Simulation summary

formula  space group  system  functional  E_surf [J m⁻²]
(100)-oriented ordered In0.4Ga0.6As0.4Sb0.6 surface  Imm2, No. 44  6.5 Å thick film  r2SCAN meta-GGA  0.6